Within G0W0 from r²SCAN, monoclinic SrGa<sub>2</sub>Ge<sub>2</sub>O<sub>8</sub> [P2<sub>1</sub>/c, monoclinic] (start: r²SCAN) is found to have a smallest direct energy gap from single-shot GW with r²SCAN orbitals and eigenvalues of 6.29 eV and a smallest vertical gap minus band gap by single-shot GW on r2SCAN orbitals of 0.00 eV.
monoclinic diphosphorus pentoxide (P<sub>2</sub>O<sub>5</sub>) [C2, monoclinic] was studied in G0W0 from r²SCAN, where its smallest direct energy gap from single-shot GW with r²SCAN orbitals and eigenvalues equals 9.15 eV and its smallest vertical gap minus band gap by single-shot GW on r2SCAN orbitals equals 0.05 eV.
LBO (lithium triborate) was studied in G0W0 from r²SCAN, where its smallest direct energy gap from single-shot GW with r²SCAN orbitals and eigenvalues equals 10.01 eV and its smallest vertical gap minus band gap by single-shot GW on r2SCAN orbitals equals 0.00 eV. Measurements on it find a band gap of 7.75 eV (298 K, direct).
rhombohedral RbLi(NO3)2 [R-3] was studied in G0W0 from r²SCAN, where its smallest direct energy gap from single-shot GW with r²SCAN orbitals and eigenvalues equals 7.05 eV and its smallest vertical gap minus band gap by single-shot GW on r2SCAN orbitals equals 0.00 eV.
Within G0W0 from r²SCAN, AcS2 [C2/m] is found to have a smallest direct energy gap from single-shot GW with r²SCAN orbitals and eigenvalues of 2.71 eV and a smallest vertical gap minus band gap by single-shot GW on r2SCAN orbitals of 0.56 eV.
Within G0W0 from r²SCAN, Rb3Al2(NO2)F10 [Pmm2] is found to have a smallest direct energy gap from single-shot GW with r²SCAN orbitals and eigenvalues of 7.56 eV and a smallest vertical gap minus band gap by single-shot GW on r2SCAN orbitals of 0.03 eV.
Within G0W0 from r²SCAN, monoclinic Cs<sub>3</sub>Na<sub>2</sub>Al<sub>3</sub>TiF<sub>18</sub> [Cm, monoclinic] (start: r²SCAN) is found to have a smallest direct energy gap from single-shot GW with r²SCAN orbitals and eigenvalues of 10.15 eV and a smallest vertical gap minus band gap by single-shot GW on r2SCAN orbitals of 0.00 eV.
Within G0W0 from r²SCAN, BiTa3O9 [P21/m] is found to have a smallest direct energy gap from single-shot GW with r²SCAN orbitals and eigenvalues of 4.56 eV and a smallest vertical gap minus band gap by single-shot GW on r2SCAN orbitals of 0.00 eV.
Within G0W0 from r²SCAN, monoclinic silver diphosphide (AgP<sub>2</sub>) [P2<sub>1</sub>/c, monoclinic] is found to have a smallest direct energy gap from single-shot GW with r²SCAN orbitals and eigenvalues of 1.25 eV and a smallest vertical gap minus band gap by single-shot GW on r2SCAN orbitals of 0.10 eV.
rhombohedral YAgS<sub>2</sub> [R-3m, rhombohedral] was studied in G0W0 from r²SCAN, where its smallest direct energy gap from single-shot GW with r²SCAN orbitals and eigenvalues equals 3.59 eV and its smallest vertical gap minus band gap by single-shot GW on r2SCAN orbitals equals 0.27 eV.
Within G0W0 from r²SCAN, triclinic Cs<sub>9</sub>SrW<sub>5</sub>TcO<sub>24</sub> [P1, triclinic] (start: r²SCAN) is found to have a smallest direct energy gap from single-shot GW with r²SCAN orbitals and eigenvalues of 6.10 eV and a smallest vertical gap minus band gap by single-shot GW on r2SCAN orbitals of 0.00 eV.
monoclinic Cs<sub>2</sub>TlInS<sub>4</sub> [C2, monoclinic] was studied in G0W0 from r²SCAN, where its smallest direct energy gap from single-shot GW with r²SCAN orbitals and eigenvalues equals 3.76 eV and its smallest vertical gap minus band gap by single-shot GW on r2SCAN orbitals equals 0.00 eV.
orthorhombic aluminium oxyfluoride (AlOF) [Pmn2<sub>1</sub>, orthorhombic] was studied in G0W0 from r²SCAN, where its smallest direct energy gap from single-shot GW with r²SCAN orbitals and eigenvalues equals 8.49 eV and its smallest vertical gap minus band gap by single-shot GW on r2SCAN orbitals equals 0.00 eV.